Simulation summary

crystal & space group & system & method & remark & result \\
\hline
tetragonal Tb2Ba3O5Cl2 & I4/mmm, No. 139 & biaxially strained by +2.4% in the (110) plane & GGA-PBEsol & - & maximum site-projected spin moment 5.767 μB; E(ε) − E(0) 9.160 meV/atom; mean in-plane stress σ_∥ (positive = tensile) 2.872 GPa \\
trigonal MnLaSbO6 & P312, No. 149 & at a pressure of 3 GPa & GGA-PBEsol & - & maximum site-projected spin moment 2.683 μB; magnetocrystalline anisotropy energy (positive for an easy axis) 0.000 meV/atom; magnetocrystalline anisotropy energy density (positive for an easy axis) 0.002 MJ/m³; orbital moment m_orb of the most strongly magnetic element -0.022 μB \\
tetragonal TaNiF6 & I4/mmm, No. 139 & - & r²SCAN & doubtful: the run may have ended in a false, metastable or unconverged electronic or spin state & maximum site-projected spin moment 1.280 μB \\
monoclinic MoKRbCl4Br2 & C2, No. 5 & +1.2% [001] uniaxial strain & HSE & - & maximum site-projected spin moment 1.528 μB \\
hexagonal MoV2Se6 & P-6m2, No. 187 & uniaxial ε_[11-20] = +2%, ε_⊥ = 0 & rev-vdW-DF2 & - & maximum site-projected spin moment 0.849 μB; E(ε) − E(0) 3.625 meV/atom; uniaxial stress σ (positive in tension) 2.795 GPa \\
tetragonal MnGe4S5 & I4, No. 79 & - & HISS & not the ground state & maximum site-projected spin moment 4.617 μB \\
trigonal MoBaAsO6 & P-31c, No. 163 & - & r²SCAN & - & maximum site-projected spin moment 0.802 μB \\
triclinic FeS6F2 & P-1, No. 2 & AFM stacking of FM (010) layers & rev-vdW-DF2 & - & maximum site-projected spin moment 3.501 μB; energy relative to the ferromagnetically initialized state -0.96 meV per Fe atom \\
rhombohedral FeCs2Se2O6 & R-3m, No. 166 & - & B3LYP & - & maximum site-projected spin moment 3.690 μB \\
Ra2LaOsO6 & Fm-3m & +3% biaxial strain in the (001) plane, other dimensions held & r²SCAN & - & maximum site-projected spin moment 2.162 μB; median optical transition energy 7.114 eV; E(ε) − E(0) 26.71 meV/atom; mean in-plane stress σ_∥ (positive = tensile) 8.327 GPa \\
tetragonal Ti2Ca2As2OCl2 & I4/mmm, No. 139 & biaxially strained by +0.75% in the (001) plane & HSE & - & maximum site-projected spin moment 0.868 μB \\
orthorhombic Tl2IrPO8 & Cmmm, No. 65 & - & HSE & doubtful: the run may have ended in a false, metastable or unconverged electronic or spin state & maximum site-projected spin moment 1.131 μB \\
monoclinic MnGeF4 & C2/c, No. 15 & - & PBEsol+U & - & maximum site-projected spin moment 4.688 μB \\
tetragonal VLuNO & P4/mmm, No. 123 & - & TASK & - & maximum site-projected spin moment 2.477 μB \\
tetragonal Li2MnSiTe4 & I-42m, No. 121 & constrained to the MgLi2SiTe4 lattice & r2SCANh & - & maximum site-projected spin moment 4.443 μB \\
CrNiF6 & R-3 & - & DFT-LDA & - & maximum site-projected spin moment 1.720 μB \\
tetragonal HoAgRb2F6 & P4/mmm, No. 123 & - & mBEEF & - & maximum site-projected spin moment 3.723 μB \\
monoclinic MnCuNaSe2 & Cm, No. 8 & biaxially strained by -1.6% in the (001) plane & HSE & - & maximum site-projected spin moment 4.373 μB \\
trigonal TaMoTiO6 & P-31c, No. 163 & -1.5% [11-20] uniaxial strain & HSE & - & maximum site-projected spin moment 2.506 μB \\
SrFeCr2O8 & P-3m1 & +2% uniaxial strain along [11-20] & optB88-vdW+U & - & maximum site-projected spin moment 3.673 μB \\
monoclinic MoLi2K2O4 & C2/m, No. 12 & - & N12 & - & maximum site-projected spin moment 1.586 μB \\
tetragonal Ni3CoRu6 & P4mm, No. 99 & biaxially strained by -3.6% in the (001) plane & GGA-PBEsol & doubtful & maximum site-projected spin moment 0.691 μB \\
tetragonal neptunium(IV) bromide (NpBr4) & I4_1/amd, No. 141 & biaxially strained by +1.5% in the (100) plane & GGA-PBEsol & - & maximum site-projected spin moment 3.088 μB; E(ε) − E(0) 2.944 meV/atom; mean in-plane stress σ_∥ (positive = tensile) 1.027 GPa \\
orthorhombic NbCoSr3O7 & Aea2, No. 41 & - & r²SCAN & - & maximum site-projected spin moment 2.870 μB \\
tetragonal FeRbCs2F6 & I4/m, No. 87 & ferromagnetic & r²SCAN & - & maximum site-projected spin moment 4.264 μB \\
monoclinic Ge2MnSe4 & C2/m, No. 12 & spiral order, spins rotating in 120° steps & optB86b-vdW & - & maximum site-projected spin moment 2.918 μB \\
Pr2Zr2O5S2 & I4/mmm & +3% biaxial strain in the (001) plane, other dimensions held & GGA-PBEsol & - & maximum site-projected spin moment 1.916 μB; E(ε) − E(0) 25.14 meV/atom; mean in-plane stress σ_∥ (positive = tensile) 7.739 GPa \\
trigonal RhNiF6 & P312, No. 149 & - & HSEsol & - & maximum site-projected spin moment 1.788 μB \\
CoCr2SnO6 & R3 & on the lattice of MnCr2SnO6 & BEEF-vdW & - & maximum site-projected spin moment 2.850 μB \\
hexagonal MoClI3 & P6_3mc, No. 186 & - & r²SCAN & - & maximum site-projected spin moment 1.618 μB \\
monoclinic AuCr4Ca & P2_1/m, No. 11 & - & GGA-PBE & - & maximum site-projected spin moment 1.700 μB \\
monoclinic RuTl2Cl2Br4 & C2/m, No. 12 & biaxially strained by -1.5% in the (010) plane & HSE & - & maximum site-projected spin moment 1.617 μB \\